rutile-type PdF2 (P42/mnm) | a learned potential, on slabs that it relaxed and DFT didn't | area-weighted surface energy of the Wulff shape (MLIP-relaxed slabs, no DFT relaxation): 0.63 J/m^2 | percentage area of the dominant form in the equilibrium habit, from slabs optimised with a machine-learned interatomic potential and not DFT: 42 % | Wulff shape flatness (MLIP-relaxed slabs, no DFT relaxation): 1 | elongation of the Wulff polyhedron based on surface slabs relaxed by a machine-learned force field instead of DFT: 1.04 | ECS sphericity from MLFF-relaxed slabs without DFT relaxation: 0.94
C38-type MnAlGe | a learned potential, on slabs that it relaxed and DFT didn't | area-weighted surface energy of the Wulff shape (MLIP-relaxed slabs, no DFT relaxation): 1.50 J/m^2 | percentage area of the dominant form in the equilibrium habit, from slabs optimised with a machine-learned interatomic potential and not DFT: 58 % | Wulff shape flatness (MLIP-relaxed slabs, no DFT relaxation): 1 | elongation of the Wulff polyhedron based on surface slabs relaxed by a machine-learned force field instead of DFT: 1.11 | ECS sphericity from MLFF-relaxed slabs without DFT relaxation: 0.94
CsFeF₄ (P4/mmm) | a learned potential, on slabs that it relaxed and DFT didn't | area-weighted surface energy of the Wulff shape (MLIP-relaxed slabs, no DFT relaxation): 0.39 J/m^2 | percentage area of the dominant form in the equilibrium habit, from slabs optimised with a machine-learned interatomic potential and not DFT: 33 % | Wulff shape flatness (MLIP-relaxed slabs, no DFT relaxation): 1.53 | elongation of the Wulff polyhedron based on surface slabs relaxed by a machine-learned force field instead of DFT: 1 | ECS sphericity from MLFF-relaxed slabs without DFT relaxation: 0.90
SrScSb (I4/mmm), face: (0 0 1) | a learned potential, on slabs that it relaxed and DFT didn't | area-weighted surface energy of the Wulff shape (MLIP-relaxed slabs, no DFT relaxation): 0.70 J/m^2 | percentage area of the dominant form in the equilibrium habit, from slabs optimised with a machine-learned interatomic potential and not DFT: 41 % | Wulff shape flatness (MLIP-relaxed slabs, no DFT relaxation): 1.77 | elongation of the Wulff polyhedron based on surface slabs relaxed by a machine-learned force field instead of DFT: 1 | ECS sphericity from MLFF-relaxed slabs without DFT relaxation: 0.87 | Wulff area fraction of {001} from slabs relaxed with a machine-learned potential and not with DFT: 41 %
SrPdF₄ (I4/mcm) | a learned potential, on slabs that it relaxed and DFT didn't | area-weighted surface energy of the Wulff shape (MLIP-relaxed slabs, no DFT relaxation): 0.56 J/m^2 | percentage area of the dominant form in the equilibrium habit, from slabs optimised with a machine-learned interatomic potential and not DFT: 50 % | Wulff shape flatness (MLIP-relaxed slabs, no DFT relaxation): 1.11 | elongation of the Wulff polyhedron based on surface slabs relaxed by a machine-learned force field instead of DFT: 1 | ECS sphericity from MLFF-relaxed slabs without DFT relaxation: 0.86
CaZnOSe (P6₃mc), face: (1 1 6) | a learned potential, on slabs that it relaxed and DFT didn't | area-weighted surface energy of the Wulff shape (MLIP-relaxed slabs, no DFT relaxation): 0.79 J/m^2 | percentage area of the dominant form in the equilibrium habit, from slabs optimised with a machine-learned interatomic potential and not DFT: 66 % | Wulff shape flatness (MLIP-relaxed slabs, no DFT relaxation): 1 | elongation of the Wulff polyhedron based on surface slabs relaxed by a machine-learned force field instead of DFT: 2 | ECS sphericity from MLFF-relaxed slabs without DFT relaxation: 0.87 | Wulff area fraction of {116} from slabs relaxed with a machine-learned potential and not with DFT: 34 %
ScNbO₄ (P1̄) | a learned potential, on slabs that it relaxed and DFT didn't | area-weighted surface energy of the Wulff shape (MLIP-relaxed slabs, no DFT relaxation): 0.74 J/m^2 | percentage area of the dominant form in the equilibrium habit, from slabs optimised with a machine-learned interatomic potential and not DFT: 35 % | Wulff shape flatness (MLIP-relaxed slabs, no DFT relaxation): 1.01 | elongation of the Wulff polyhedron based on surface slabs relaxed by a machine-learned force field instead of DFT: 1.96 | ECS sphericity from MLFF-relaxed slabs without DFT relaxation: 0.84
GdOBr (P6̄m2), face: (0 0 1) | a learned potential, on slabs that it relaxed and DFT didn't | area-weighted surface energy of the Wulff shape (MLIP-relaxed slabs, no DFT relaxation): 0.69 J/m^2 | percentage area of the dominant form in the equilibrium habit, from slabs optimised with a machine-learned interatomic potential and not DFT: 27 % | Wulff shape flatness (MLIP-relaxed slabs, no DFT relaxation): 2.12 | elongation of the Wulff polyhedron based on surface slabs relaxed by a machine-learned force field instead of DFT: 1 | ECS sphericity from MLFF-relaxed slabs without DFT relaxation: 0.88 | Wulff area fraction of {001} from slabs relaxed with a machine-learned potential and not with DFT: 27 %
BaScSb (I4/mmm), face: (0 0 1) | a learned potential, on slabs that it relaxed and DFT didn't | area-weighted surface energy of the Wulff shape (MLIP-relaxed slabs, no DFT relaxation): 0.54 J/m^2 | percentage area of the dominant form in the equilibrium habit, from slabs optimised with a machine-learned interatomic potential and not DFT: 52 % | Wulff shape flatness (MLIP-relaxed slabs, no DFT relaxation): 2.42 | elongation of the Wulff polyhedron based on surface slabs relaxed by a machine-learned force field instead of DFT: 1 | ECS sphericity from MLFF-relaxed slabs without DFT relaxation: 0.80 | Wulff area fraction of {001} from slabs relaxed with a machine-learned potential and not with DFT: 52 %
VAlB (Cmcm), face: (0 1 0) | a learned potential, on slabs that it relaxed and DFT didn't | area-weighted surface energy of the Wulff shape (MLIP-relaxed slabs, no DFT relaxation): 2.30 J/m^2 | percentage area of the dominant form in the equilibrium habit, from slabs optimised with a machine-learned interatomic potential and not DFT: 32 % | Wulff shape flatness (MLIP-relaxed slabs, no DFT relaxation): 1.62 | elongation of the Wulff polyhedron based on surface slabs relaxed by a machine-learned force field instead of DFT: 1.02 | ECS sphericity from MLFF-relaxed slabs without DFT relaxation: 0.90 | Wulff area fraction of {010} from slabs relaxed with a machine-learned potential and not with DFT: 32 %
EuF₃ (P6₃/mmc) | a learned potential, on slabs that it relaxed and DFT didn't | area-weighted surface energy of the Wulff shape (MLIP-relaxed slabs, no DFT relaxation): 0.82 J/m^2 | percentage area of the dominant form in the equilibrium habit, from slabs optimised with a machine-learned interatomic potential and not DFT: 34 % | Wulff shape flatness (MLIP-relaxed slabs, no DFT relaxation): 1 | elongation of the Wulff polyhedron based on surface slabs relaxed by a machine-learned force field instead of DFT: 1.19 | ECS sphericity from MLFF-relaxed slabs without DFT relaxation: 0.96
Ir₃Zn (I4/mmm) | a learned potential, on slabs that it relaxed and DFT didn't | area-weighted surface energy of the Wulff shape (MLIP-relaxed slabs, no DFT relaxation): 2.62 J/m^2 | percentage area of the dominant form in the equilibrium habit, from slabs optimised with a machine-learned interatomic potential and not DFT: 70 % | Wulff shape flatness (MLIP-relaxed slabs, no DFT relaxation): 1 | elongation of the Wulff polyhedron based on surface slabs relaxed by a machine-learned force field instead of DFT: 1.03 | ECS sphericity from MLFF-relaxed slabs without DFT relaxation: 0.92
SmZnPO (P4/nmm) | a learned potential, on slabs that it relaxed and DFT didn't | area-weighted surface energy of the Wulff shape (MLIP-relaxed slabs, no DFT relaxation): 0.93 J/m^2 | percentage area of the dominant form in the equilibrium habit, from slabs optimised with a machine-learned interatomic potential and not DFT: 99 % | Wulff shape flatness (MLIP-relaxed slabs, no DFT relaxation): 1.27 | elongation of the Wulff polyhedron based on surface slabs relaxed by a machine-learned force field instead of DFT: 1 | ECS sphericity from MLFF-relaxed slabs without DFT relaxation: 0.84
Al3BC3 (P63/mmc) | a learned potential, on slabs that it relaxed and DFT didn't | area-weighted surface energy of the Wulff shape (MLIP-relaxed slabs, no DFT relaxation): 2.00 J/m^2 | percentage area of the dominant form in the equilibrium habit, from slabs optimised with a machine-learned interatomic potential and not DFT: 69 % | Wulff shape flatness (MLIP-relaxed slabs, no DFT relaxation): 1 | elongation of the Wulff polyhedron based on surface slabs relaxed by a machine-learned force field instead of DFT: 1.44 | ECS sphericity from MLFF-relaxed slabs without DFT relaxation: 0.85
Ca₂ErCu₃ (P3m1), face: (0 0 1) | a learned potential, on slabs that it relaxed and DFT didn't | area-weighted surface energy of the Wulff shape (MLIP-relaxed slabs, no DFT relaxation): 0.65 J/m^2 | percentage area of the dominant form in the equilibrium habit, from slabs optimised with a machine-learned interatomic potential and not DFT: 48 % | Wulff shape flatness (MLIP-relaxed slabs, no DFT relaxation): 2.09 | elongation of the Wulff polyhedron based on surface slabs relaxed by a machine-learned force field instead of DFT: 1 | ECS sphericity from MLFF-relaxed slabs without DFT relaxation: 0.85 | Wulff area fraction of {001} from slabs relaxed with a machine-learned potential and not with DFT: 48 %
TlCaF3 (R3c) | a learned potential, on slabs that it relaxed and DFT didn't | area-weighted surface energy of the Wulff shape (MLIP-relaxed slabs, no DFT relaxation): 0.43 J/m^2 | percentage area of the dominant form in the equilibrium habit, from slabs optimised with a machine-learned interatomic potential and not DFT: 93 % | Wulff shape flatness (MLIP-relaxed slabs, no DFT relaxation): 1 | elongation of the Wulff polyhedron based on surface slabs relaxed by a machine-learned force field instead of DFT: 1 | ECS sphericity from MLFF-relaxed slabs without DFT relaxation: 0.83
LiGdOSe (P4/nmm), face: (0 0 1) | a learned potential, on slabs that it relaxed and DFT didn't | area-weighted surface energy of the Wulff shape (MLIP-relaxed slabs, no DFT relaxation): 0.83 J/m^2 | percentage area of the dominant form in the equilibrium habit, from slabs optimised with a machine-learned interatomic potential and not DFT: 93 % | Wulff shape flatness (MLIP-relaxed slabs, no DFT relaxation): 1.26 | elongation of the Wulff polyhedron based on surface slabs relaxed by a machine-learned force field instead of DFT: 1 | ECS sphericity from MLFF-relaxed slabs without DFT relaxation: 0.86 | Wulff area fraction of {001} from slabs relaxed with a machine-learned potential and not with DFT: 3 %
Ti₂Hg₂O (P3̄m1), face: (0 0 1) | a learned potential, on slabs that it relaxed and DFT didn't | area-weighted surface energy of the Wulff shape (MLIP-relaxed slabs, no DFT relaxation): 1.25 J/m^2 | percentage area of the dominant form in the equilibrium habit, from slabs optimised with a machine-learned interatomic potential and not DFT: 24 % | Wulff shape flatness (MLIP-relaxed slabs, no DFT relaxation): 1 | elongation of the Wulff polyhedron based on surface slabs relaxed by a machine-learned force field instead of DFT: 1.04 | ECS sphericity from MLFF-relaxed slabs without DFT relaxation: 0.93 | Wulff area fraction of {001} from slabs relaxed with a machine-learned potential and not with DFT: 18 %
kyawthuite (BiSbO₄) | a learned potential, on slabs that it relaxed and DFT didn't | area-weighted surface energy of the Wulff shape (MLIP-relaxed slabs, no DFT relaxation): 1.02 J/m^2 | percentage area of the dominant form in the equilibrium habit, from slabs optimised with a machine-learned interatomic potential and not DFT: 41 % | Wulff shape flatness (MLIP-relaxed slabs, no DFT relaxation): 1.1 | elongation of the Wulff polyhedron based on surface slabs relaxed by a machine-learned force field instead of DFT: 1.04 | ECS sphericity from MLFF-relaxed slabs without DFT relaxation: 0.87
Cd (P3̄m1), face: (0 0 1) | a learned potential, on slabs that it relaxed and DFT didn't | area-weighted surface energy of the Wulff shape (MLIP-relaxed slabs, no DFT relaxation): 0.57 J/m^2 | percentage area of the dominant form in the equilibrium habit, from slabs optimised with a machine-learned interatomic potential and not DFT: 37 % | Wulff shape flatness (MLIP-relaxed slabs, no DFT relaxation): 1.36 | elongation of the Wulff polyhedron based on surface slabs relaxed by a machine-learned force field instead of DFT: 1 | ECS sphericity from MLFF-relaxed slabs without DFT relaxation: 0.87 | Wulff area fraction of {001} from slabs relaxed with a machine-learned potential and not with DFT: 37 %
CuScS₂ (P3m1), face: (0 0 1) | a learned potential, on slabs that it relaxed and DFT didn't | area-weighted surface energy of the Wulff shape (MLIP-relaxed slabs, no DFT relaxation): 0.72 J/m^2 | percentage area of the dominant form in the equilibrium habit, from slabs optimised with a machine-learned interatomic potential and not DFT: 57 % | Wulff shape flatness (MLIP-relaxed slabs, no DFT relaxation): 1.15 | elongation of the Wulff polyhedron based on surface slabs relaxed by a machine-learned force field instead of DFT: 1 | ECS sphericity from MLFF-relaxed slabs without DFT relaxation: 0.89 | Wulff area fraction of {001} from slabs relaxed with a machine-learned potential and not with DFT: 4 %
rutile MgF2 (P42/mnm) | a learned potential, on slabs that it relaxed and DFT didn't | area-weighted surface energy of the Wulff shape (MLIP-relaxed slabs, no DFT relaxation): 0.85 J/m^2 | percentage area of the dominant form in the equilibrium habit, from slabs optimised with a machine-learned interatomic potential and not DFT: 46 % | Wulff shape flatness (MLIP-relaxed slabs, no DFT relaxation): 1 | elongation of the Wulff polyhedron based on surface slabs relaxed by a machine-learned force field instead of DFT: 1.11 | ECS sphericity from MLFF-relaxed slabs without DFT relaxation: 0.92
CsZr₂As₃ (P3̄m1), face: (0 0 1) | a learned potential, on slabs that it relaxed and DFT didn't | area-weighted surface energy of the Wulff shape (MLIP-relaxed slabs, no DFT relaxation): 0.65 J/m^2 | percentage area of the dominant form in the equilibrium habit, from slabs optimised with a machine-learned interatomic potential and not DFT: 33 % | Wulff shape flatness (MLIP-relaxed slabs, no DFT relaxation): 1.36 | elongation of the Wulff polyhedron based on surface slabs relaxed by a machine-learned force field instead of DFT: 1 | ECS sphericity from MLFF-relaxed slabs without DFT relaxation: 0.89 | Wulff area fraction of {001} from slabs relaxed with a machine-learned potential and not with DFT: 27 %
CsZr₂AsTe₂ (P3̄m1), face: (0 0 1) | a learned potential, on slabs that it relaxed and DFT didn't | area-weighted surface energy of the Wulff shape (MLIP-relaxed slabs, no DFT relaxation): 0.48 J/m^2 | percentage area of the dominant form in the equilibrium habit, from slabs optimised with a machine-learned interatomic potential and not DFT: 76 % | Wulff shape flatness (MLIP-relaxed slabs, no DFT relaxation): 1.21 | elongation of the Wulff polyhedron based on surface slabs relaxed by a machine-learned force field instead of DFT: 1 | ECS sphericity from MLFF-relaxed slabs without DFT relaxation: 0.85 | Wulff area fraction of {001} from slabs relaxed with a machine-learned potential and not with DFT: 20 %
BaLaF5 (R-3m) | a learned potential, on slabs that it relaxed and DFT didn't | area-weighted surface energy of the Wulff shape (MLIP-relaxed slabs, no DFT relaxation): 0.45 J/m^2 | percentage area of the dominant form in the equilibrium habit, from slabs optimised with a machine-learned interatomic potential and not DFT: 50 % | Wulff shape flatness (MLIP-relaxed slabs, no DFT relaxation): 1.5 | elongation of the Wulff polyhedron based on surface slabs relaxed by a machine-learned force field instead of DFT: 1 | ECS sphericity from MLFF-relaxed slabs without DFT relaxation: 0.83
hexagonal Li2O2 (P63/mmc), face: (0 0 1) | a learned potential, on slabs that it relaxed and DFT didn't | area-weighted surface energy of the Wulff shape (MLIP-relaxed slabs, no DFT relaxation): 0.88 J/m^2 | percentage area of the dominant form in the equilibrium habit, from slabs optimised with a machine-learned interatomic potential and not DFT: 57 % | Wulff shape flatness (MLIP-relaxed slabs, no DFT relaxation): 1 | elongation of the Wulff polyhedron based on surface slabs relaxed by a machine-learned force field instead of DFT: 1.27 | ECS sphericity from MLFF-relaxed slabs without DFT relaxation: 0.91 | Wulff area fraction of {001} from slabs relaxed with a machine-learned potential and not with DFT: 19 %
BaLa3Ga6 (Amm2) | a learned potential, on slabs that it relaxed and DFT didn't | area-weighted surface energy of the Wulff shape (MLIP-relaxed slabs, no DFT relaxation): 0.72 J/m^2 | percentage area of the dominant form in the equilibrium habit, from slabs optimised with a machine-learned interatomic potential and not DFT: 51 % | Wulff shape flatness (MLIP-relaxed slabs, no DFT relaxation): 2.33 | elongation of the Wulff polyhedron based on surface slabs relaxed by a machine-learned force field instead of DFT: 1 | ECS sphericity from MLFF-relaxed slabs without DFT relaxation: 0.81
Y₂Co₂I (P6̄m2), face: (0 0 1) | a learned potential, on slabs that it relaxed and DFT didn't | area-weighted surface energy of the Wulff shape (MLIP-relaxed slabs, no DFT relaxation): 0.85 J/m^2 | percentage area of the dominant form in the equilibrium habit, from slabs optimised with a machine-learned interatomic potential and not DFT: 50 % | Wulff shape flatness (MLIP-relaxed slabs, no DFT relaxation): 2.51 | elongation of the Wulff polyhedron based on surface slabs relaxed by a machine-learned force field instead of DFT: 1 | ECS sphericity from MLFF-relaxed slabs without DFT relaxation: 0.82 | Wulff area fraction of {001} from slabs relaxed with a machine-learned potential and not with DFT: 50 %
La₃Ru (Pnma) | a learned potential, on slabs that it relaxed and DFT didn't | area-weighted surface energy of the Wulff shape (MLIP-relaxed slabs, no DFT relaxation): 1.00 J/m^2 | percentage area of the dominant form in the equilibrium habit, from slabs optimised with a machine-learned interatomic potential and not DFT: 20 % | Wulff shape flatness (MLIP-relaxed slabs, no DFT relaxation): 1.05 | elongation of the Wulff polyhedron based on surface slabs relaxed by a machine-learned force field instead of DFT: 1.07 | ECS sphericity from MLFF-relaxed slabs without DFT relaxation: 0.97
Sr₃Cu₂As₂F₂ (R3̄m) | a learned potential, on slabs that it relaxed and DFT didn't | area-weighted surface energy of the Wulff shape (MLIP-relaxed slabs, no DFT relaxation): 0.72 J/m^2 | percentage area of the dominant form in the equilibrium habit, from slabs optimised with a machine-learned interatomic potential and not DFT: 43 % | Wulff shape flatness (MLIP-relaxed slabs, no DFT relaxation): 1.47 | elongation of the Wulff polyhedron based on surface slabs relaxed by a machine-learned force field instead of DFT: 1 | ECS sphericity from MLFF-relaxed slabs without DFT relaxation: 0.89
monazite PrPO₄ | a learned potential, on slabs that it relaxed and DFT didn't | area-weighted surface energy of the Wulff shape (MLIP-relaxed slabs, no DFT relaxation): 0.96 J/m^2 | percentage area of the dominant form in the equilibrium habit, from slabs optimised with a machine-learned interatomic potential and not DFT: 42 % | Wulff shape flatness (MLIP-relaxed slabs, no DFT relaxation): 1.04 | elongation of the Wulff polyhedron based on surface slabs relaxed by a machine-learned force field instead of DFT: 1.87 | ECS sphericity from MLFF-relaxed slabs without DFT relaxation: 0.88
NdZnON (P63mc) | a learned potential, on slabs that it relaxed and DFT didn't | area-weighted surface energy of the Wulff shape (MLIP-relaxed slabs, no DFT relaxation): 1.02 J/m^2 | percentage area of the dominant form in the equilibrium habit, from slabs optimised with a machine-learned interatomic potential and not DFT: 60 % | Wulff shape flatness (MLIP-relaxed slabs, no DFT relaxation): 1 | elongation of the Wulff polyhedron based on surface slabs relaxed by a machine-learned force field instead of DFT: 2.21 | ECS sphericity from MLFF-relaxed slabs without DFT relaxation: 0.87